DFT results

hydroxylated α-cristobalite SiO2(101) (single silanols, 4.9 OH/nm²), band of the Mo-C stretch of C bonded to Mo and O (the lower in wavenumber of 2 such; one mode per cell) at the reacting site after the step Mo(CO)6 → Mo(CO)5* + CO, cell area 1.6 nm²; rev-vdW-DF2 (remark: not checked against measurements; the product may have lower forms); absolute IR intensity A per cell (E-field perpendicular to the surface) 0.3 km/mol